According to r²SCAN+rVV10 with HSE06 band edges, monolayer h-BN on Cu3Au(111) has an n-type Schottky barrier height of 3.221 eV and a p-type Schottky barrier height of 2.40 eV.
At the r²SCAN+rVV10 level, the PtCoO₂(112̄0)/BaAgP(101̄0) interface shows a shortest interatomic distance across the interface of 2.23 Å and an interfacial dipole energy of 1.23 eV.
At the dielectric-dependent PBE0 level, amorphous Hf0.7Ca0.3O1.7 on 4H-SiC (remark: a learned potential made the glass) shows a computed electronic band gap of the insulating layer of 6.315 eV.
According to r²SCAN+rVV10, the TiB₂(101̄1)/Sb₂Se₃(100) interface (remark: this method failed a lab check: work of separation) has a W_sep of 1.64 J/m².
At the HSE06+SOC level, the interface of In₀.₁₂₅Al₀.₈₇₅N with Al₀.₅₆₂₅Ga₀.₄₃₇₅N on a (0001) GaN substrate shows a band offset CBM(Al₀.₅₆₂₅Ga₀.₄₃₇₅N) − CBM(In₀.₁₂₅Al₀.₈₇₅N) of 0.006 eV, a computed E_g(In₀.₁₂₅Al₀.₈₇₅N) of 4.338 eV and a computed E_g(Al₀.₅₆₂₅Ga₀.₄₃₇₅N) of 4.217 eV.
At the r²SCAN+rVV10 level, the WN(101̄2)/BaMoO₃(100) interface shows a W_sep of 3.86 J/m², a shortest interatomic distance across the interface of 1.96 Å and a Φ(WN) − Φ(BaMoO₃) of 1.15 eV.
At the r²SCAN with HSE06 band edges level, the C₄₉-TiSi₂/AlGaN₂(101̄0) interface (remark: this method failed its lab check) shows an n-type Schottky barrier height of 1.29 eV and a p-type Schottky barrier height of 2.89 eV.
At the r²SCAN+rVV10 level, I4/mmm Gd2BiO2(101) on Pbca HfO2(010) (remark: this method failed a lab check: work of separation) shows a W_sep of 2.23 J/m².
At the r²SCAN+rVV10 with HSE06 band edges level, P63/mmc CaIn2P2(10-10) on P-4m2 AlInAs2(100) [zincblende (110)] shows a band offset VBM(CaIn₂P₂) − VBM(AlInAs₂) of 0.93 eV and a band offset CBM(CaIn₂P₂) − CBM(AlInAs₂) of 0.68 eV.
According to r²SCAN+rVV10, Zn(0001) on LaGaO3(010) (orthorhombic perovskite structure) has an interface distance d_int of 1.59 Å.
According to r²SCAN, the TiSi₂/Si(001) interface, with interfacial Se has an energy per unit interface area of 1.40 J/m².
At the r²SCAN level, the Be₄B/ZnTe(110) interface shows an energy per unit interface area of 1.18 J/m².
According to r²SCAN+rVV10, the TaSi₂(101̄1)/Ta₅Si₃(110) interface has a W_sep of 4.26 J/m², a shortest interatomic distance across the interface of 2.41 Å and a Φ(TaSi₂) − Φ(Ta₅Si₃) of 0.75 eV.
According to r²SCAN+rVV10, F-43m AlP(110) on P-4m2 Ga2AsP(112) [zincblende (110)], fit 2 (remark: not checked against measurements) has a band offset VBM(AlP) − VBM(Ga₂AsP) of -0.90 eV and a band offset CBM(AlP) − CBM(Ga₂AsP) of -0.41 eV.
At the r²SCAN+rVV10 with HSE06 band edges level, Ar(100) covered by Sc₂Se₃(001) shows a band offset VBM(Sc₂Se₃) − VBM(Ar) of 6.17 eV and a band offset CBM(Sc₂Se₃) − CBM(Ar) of -2.99 eV.
According to r²SCAN+rVV10 with HSE06 band edges, PtSn₂(110) on top of PbSe(100) (remark: this method failed a lab check: a barrier's change between two metals on one substrate) has a p-type Schottky barrier height of 0.25 eV.
According to r²SCAN+rVV10, Sn(100) on Sr-terminated SrSnO₃(010) (orthorhombic perovskite type) has an interface distance d_int of 2.77 Å.
According to r²SCAN, the TiAl₃/AlN(101̄0) interface has an energy per unit interface area of 2.16 J/m².
At the r²SCAN+rVV10 level, the BaSnF₆(101̄0)/ZnAs(100) interface shows a W_sep of 0.29 J/m², a shortest interatomic distance across the interface of 2.35 Å and an interfacial dipole energy of -0.57 eV.
According to r²SCAN+rVV10, the NiMnSb(110)/TiCoSb(110) interface (remark: this method failed a lab check: work of separation) has a W_sep of 3.58 J/m².
At the r²SCAN+rVV10 with HSE06 band edges level, MoO₃(100) covered by MgTi₂O₅(001) shows a band offset VBM(MgTi₂O₅) − VBM(MoO₃) of 2.29 eV and a band offset CBM(MgTi₂O₅) − CBM(MoO₃) of 3.54 eV.
According to r²SCAN with HSE06 band edges, the Ta₅Si₃/Si(111) interface, with interfacial Ir (remark: this method failed its lab check) has an n-type Schottky barrier height of 0.60 eV and a p-type Schottky barrier height of 0.51 eV.
According to r²SCAN+rVV10, the MgGeP₂(110)/CsICl₂(112̄0) interface has a W_sep of 0.26 J/m², a shortest interatomic distance across the interface of 2.54 Å and an interfacial dipole energy of 0.92 eV.
According to r²SCAN+rVV10, I-42d AgGaSe2(101) on F-43m InP(110) has a W_sep of 0.65 J/m², a shortest interatomic distance across the interface of 2.40 Å and an interfacial dipole energy of 0.20 eV.